Simulation summary

formula  symmetry  method  result
HfTiMnRh  F-43m  DFT-r2SCAN  Hf 5d PDOS per atom integrated over occupied states 3.1; DOS-weighted average of E − EF over occupied Hf 5d states -2.90 eV; Ti 3d PDOS per atom integrated over occupied states 2.8; DOS-weighted average of E − EF over occupied Ti 3d states -2.34 eV; Mn 3d PDOS per atom integrated over occupied states 6.1; DOS-weighted average of E − EF over occupied Mn 3d states -1.48 eV
ScCu8Au3  P3m1  DFT-r2SCAN  Sc 3d PDOS per atom integrated over occupied states 2.0; DOS-weighted average of E − EF over occupied Sc 3d states -2.73 eV; Cu 3d PDOS per atom integrated over occupied states 9.8; DOS-weighted average of E − EF over occupied Cu 3d states -3.02 eV; Au 5d PDOS per atom integrated over occupied states 9.7; DOS-weighted average of E − EF over occupied Au 5d states -4.80 eV
Cu2NiTaO6  P1  r2SCAN+U  O 2p PDOS per atom integrated over occupied states 5.0; DOS-weighted average of E − E_VBM over occupied O 2p states -3.15 eV
Rh2GeSi  Pmn21  DFT-r2SCAN  Si 3p PDOS per atom integrated over occupied states 2.6; DOS-weighted average of E − EF over occupied Si 3p states -4.09 eV
ZrNbRu2Si2  Pm  DFT-r2SCAN  Zr 4d PDOS per atom integrated over occupied states 3.0; DOS-weighted average of E − EF over occupied Zr 4d states -2.81 eV; Nb 4d PDOS per atom integrated over occupied states 4.2; DOS-weighted average of E − EF over occupied Nb 4d states -2.82 eV; Ru 4d PDOS per atom integrated over occupied states 7.4; DOS-weighted average of E − EF over occupied Ru 4d states -2.83 eV
PdAs2O6  Pmna  DFT-r2SCAN  Pd 4d PDOS per atom integrated over occupied states 8.5; DOS-weighted average of E − E_VBM over occupied Pd 4d states -1.33 eV; As 4s PDOS per atom integrated over occupied states 0.6; DOS-weighted average of E − E_VBM over occupied As 4s states -10.18 eV; As 4p PDOS per atom integrated over occupied states 1.2; DOS-weighted average of E − E_VBM over occupied As 4p states -6.21 eV
Ce3BeCrS7  P63  DFT-r2SCAN  Ce 5d PDOS per atom integrated over occupied states 1.7; Ce 4f PDOS per atom integrated over occupied states 1.2; DOS-weighted average of E − E_VBM over occupied Ce 4f states -0.32 eV; Cr 3d PDOS per atom integrated over occupied states 4.7; DOS-weighted average of E − E_VBM over occupied Cr 3d states -3.40 eV; S 3p PDOS per atom integrated over occupied states 4.6
CaCu6Ga2  P4/mmm  DFT-r2SCAN  Cu 3d PDOS per atom integrated over occupied states 9.8; DOS-weighted average of E − EF over occupied Cu 3d states -3.06 eV; Ga 4s PDOS per atom integrated over occupied states 1.3; DOS-weighted average of E − EF over occupied Ga 4s states -6.79 eV; Ga 4p PDOS per atom integrated over occupied states 2.9; DOS-weighted average of E − EF over occupied Ga 4p states -2.77 eV
K2MnP2S7  P-1  r2SCAN+rVV10  K 3p PDOS per atom integrated over occupied states 6.0; DOS-weighted average of E − E_VBM over occupied K 3p states -13.26 eV; Mn 3d PDOS per atom integrated over occupied states 5.3; DOS-weighted average of E − E_VBM over occupied Mn 3d states -3.15 eV; P 3p PDOS per atom integrated over occupied states 2.9; S 3p PDOS per atom integrated over occupied states 4.7
Hf3Mo2Ga3  P63/mcm  DFT-r2SCAN  Hf 5d PDOS per atom integrated over occupied states 3.0; DOS-weighted average of E − EF over occupied Hf 5d states -1.94 eV; Mo 4d PDOS per atom integrated over occupied states 5.2; DOS-weighted average of E − EF over occupied Mo 4d states -2.20 eV; Ga 4s PDOS per atom integrated over occupied states 1.0; DOS-weighted average of E − EF over occupied Ga 4s states -6.99 eV
Ba3Zn3Al  Cmcm  DFT-r2SCAN  Ba 5p PDOS per atom integrated over occupied states 6.0; DOS-weighted average of E − EF over occupied Ba 5p states -14.21 eV; Zn 3d PDOS per atom integrated over occupied states 10; DOS-weighted average of E − EF over occupied Zn 3d states -7.34 eV; Al 3p PDOS per atom integrated over occupied states 3.7; DOS-weighted average of E − EF over occupied Al 3p states -1.67 eV
Rb2AgU3Se8  Cm  r2SCAN+rVV10  Rb 4p PDOS per atom integrated over occupied states 6.0; DOS-weighted average of E − EF over occupied Rb 4p states -11.18 eV; Ag 4d PDOS per atom integrated over occupied states 9.8; DOS-weighted average of E − EF over occupied Ag 4d states -3.50 eV; U 6d PDOS per atom integrated over occupied states 2.4; U 5f PDOS per atom integrated over occupied states 2.8
CsRbSn2Cl6  C2/c  r2SCAN+rVV10  Sn 5p PDOS per atom integrated over occupied states 1.5; Cl 3p PDOS per atom integrated over occupied states 5.5; DOS-weighted average of E − E_VBM over occupied Cl 3p states -2.40 eV
LaPd2As2  P4/nmm  DFT-r2SCAN  La 5d PDOS per atom integrated over occupied states 2.1; DOS-weighted average of E − EF over occupied La 5d states -2.81 eV; La 4f PDOS per atom integrated over occupied states 0.2; DOS-weighted average of E − EF over occupied La 4f states -1.97 eV; Pd 4d PDOS per atom integrated over occupied states 9.2; DOS-weighted average of E − EF over occupied Pd 4d states -3.61 eV
La6FeBi2  P-62m  r2SCAN+rVV10  La 5d PDOS per atom integrated over occupied states 2.3; DOS-weighted average of E − EF over occupied La 5d states -1.58 eV; La 4f PDOS per atom integrated over occupied states 0.1; DOS-weighted average of E − EF over occupied La 4f states -1.22 eV; Fe 3d PDOS per atom integrated over occupied states 6.6; DOS-weighted average of E − EF over occupied Fe 3d states -2.75 eV
Pd2Zn3Al  C2/c  DFT-r2SCAN  Pd 4d PDOS per atom integrated over occupied states 9.5; DOS-weighted average of E − EF over occupied Pd 4d states -3.56 eV; Zn 3d PDOS per atom integrated over occupied states 10; DOS-weighted average of E − EF over occupied Zn 3d states -7.75 eV; Al 3p PDOS per atom integrated over occupied states 2.8; DOS-weighted average of E − EF over occupied Al 3p states -3.97 eV
BaSr2Pd2  P4/mbm  DFT-r2SCAN  Ba 5p PDOS per atom integrated over occupied states 6.0; DOS-weighted average of E − EF over occupied Ba 5p states -14.06 eV; Pd 4d PDOS per atom integrated over occupied states 9.7; DOS-weighted average of E − EF over occupied Pd 4d states -2.52 eV
Zn2PCl  I-42d  DFT-r2SCAN  Zn 3d PDOS per atom integrated over occupied states 10; DOS-weighted average of E − E_VBM over occupied Zn 3d states -6.20 eV; P 3p PDOS per atom integrated over occupied states 4.7; DOS-weighted average of E − E_VBM over occupied P 3p states -1.60 eV; Cl 3p PDOS per atom integrated over occupied states 5.7; DOS-weighted average of E − E_VBM over occupied Cl 3p states -3.87 eV
Ga2Ge2O7  P21/c  DFT-r2SCAN  Ga 4s PDOS per atom integrated over occupied states 0.5; DOS-weighted average of E − E_VBM over occupied Ga 4s states -5.78 eV; Ga 4p PDOS per atom integrated over occupied states 0.7; DOS-weighted average of E − E_VBM over occupied Ga 4p states -3.49 eV; Ge 4s PDOS per atom integrated over occupied states 0.5; DOS-weighted average of E − E_VBM over occupied Ge 4s states -7.33 eV
Li5PuO5  C2/m  r2SCAN+U  Pu 6d PDOS per atom integrated over occupied states 1.7; DOS-weighted average of E − E_VBM over occupied Pu 6d states -3.60 eV; Pu 5f PDOS per atom integrated over occupied states 4.7; DOS-weighted average of E − E_VBM over occupied Pu 5f states -1.51 eV; O 2p PDOS per atom integrated over occupied states 5.0; DOS-weighted average of E − E_VBM over occupied O 2p states -2.40 eV
Ba4SrCa  P2/m  DFT-r2SCAN  Ba 5p PDOS per atom integrated over occupied states 6.0; DOS-weighted average of E − EF over occupied Ba 5p states -14.67 eV
Ni6Ge2As  P-62m  DFT-r2SCAN  Ni 3d PDOS per atom integrated over occupied states 8.9; DOS-weighted average of E − EF over occupied Ni 3d states -2.37 eV; Ge 4s PDOS per atom integrated over occupied states 1.5; DOS-weighted average of E − EF over occupied Ge 4s states -10.11 eV; Ge 4p PDOS per atom integrated over occupied states 3.1; DOS-weighted average of E − EF over occupied Ge 4p states -4.69 eV
SrSc2Ni3  P4/mmm  DFT-r2SCAN  Sc 3d PDOS per atom integrated over occupied states 2.0; DOS-weighted average of E − EF over occupied Sc 3d states -2.05 eV; Ni 3d PDOS per atom integrated over occupied states 9.0; DOS-weighted average of E − EF over occupied Ni 3d states -1.75 eV
Ba5InSi2  I4/mcm  DFT-r2SCAN  Ba 5p PDOS per atom integrated over occupied states 6.0; DOS-weighted average of E − EF over occupied Ba 5p states -14.18 eV; In 5s PDOS per atom integrated over occupied states 1.7; DOS-weighted average of E − EF over occupied In 5s states -4.90 eV; In 5p PDOS per atom integrated over occupied states 3.3; DOS-weighted average of E − EF over occupied In 5p states -0.77 eV
Sr2LaF7  P3m1  DFT-r2SCAN  La 5d PDOS per atom integrated over occupied states 0.9; DOS-weighted average of E − E_VBM over occupied La 5d states -2.78 eV; La 4f PDOS per atom integrated over occupied states 0.2; DOS-weighted average of E − E_VBM over occupied La 4f states -2.00 eV; F 2p PDOS per atom integrated over occupied states 5.7; DOS-weighted average of E − E_VBM over occupied F 2p states -1.59 eV
Sr5Zn2In  I4/mcm  DFT-r2SCAN  Zn 3d PDOS per atom integrated over occupied states 10; DOS-weighted average of E − EF over occupied Zn 3d states -7.24 eV; In 5s PDOS per atom integrated over occupied states 1.7; DOS-weighted average of E − EF over occupied In 5s states -5.03 eV; In 5p PDOS per atom integrated over occupied states 3.8; DOS-weighted average of E − EF over occupied In 5p states -0.86 eV
ordered W0.25Mo0.75  Fm-3m  DFT-r2SCAN  W 5d PDOS per atom integrated over occupied states 4.8; DOS-weighted average of E − EF over occupied W 5d states -3.05 eV; Mo 4d PDOS per atom integrated over occupied states 5.2; DOS-weighted average of E − EF over occupied Mo 4d states -3.02 eV
LiPaU2S4  P2/m  DFT-r2SCAN  S 3p PDOS per atom integrated over occupied states 4.4; DOS-weighted average of E − EF over occupied S 3p states -4.77 eV
Rb3Al2H9  P63/mmc  DFT-r2SCAN  Rb 4p PDOS per atom integrated over occupied states 6.0; DOS-weighted average of E − E_VBM over occupied Rb 4p states -10.22 eV; Al 3p PDOS per atom integrated over occupied states 2.1; DOS-weighted average of E − E_VBM over occupied Al 3p states -2.66 eV; H 1s PDOS per atom integrated over occupied states 1.3; DOS-weighted average of E − E_VBM over occupied H 1s states -1.91 eV
double perovskite La2CoTiO6  -  r2SCAN+U  La 5d PDOS per atom integrated over occupied states 1.1; DOS-weighted average of E − E_VBM over occupied La 5d states -3.28 eV; La 4f PDOS per atom integrated over occupied states 0.2; DOS-weighted average of E − E_VBM over occupied La 4f states -2.27 eV; Co 3d PDOS per atom integrated over occupied states 7.2; DOS-weighted average of E − E_VBM over occupied Co 3d states -2.53 eV
Zr8Sn4CN3  P-3m1  DFT-r2SCAN  Zr 4d PDOS per atom integrated over occupied states 2.9; DOS-weighted average of E − EF over occupied Zr 4d states -2.97 eV; Sn 5s PDOS per atom integrated over occupied states 1.4; DOS-weighted average of E − EF over occupied Sn 5s states -7.85 eV; Sn 5p PDOS per atom integrated over occupied states 2.8; DOS-weighted average of E − EF over occupied Sn 5p states -3.30 eV
LaPd2Sn3  Pbcm  DFT-r2SCAN  La 5d PDOS per atom integrated over occupied states 2.1; DOS-weighted average of E − EF over occupied La 5d states -2.33 eV; La 4f PDOS per atom integrated over occupied states 0.2; DOS-weighted average of E − EF over occupied La 4f states -1.69 eV; Pd 4d PDOS per atom integrated over occupied states 9.3; DOS-weighted average of E − EF over occupied Pd 4d states -3.53 eV